First-principles data

NiCo₄Sc₅ in No. 123 by DFT-PBEsol → average DOS within approximately ±0.2 eV of the Fermi level 0.576 states/eV per atom, spin polarization ratio near the Fermi energy 6.01 %, largest atomic spin magnetic moment 0.168 μB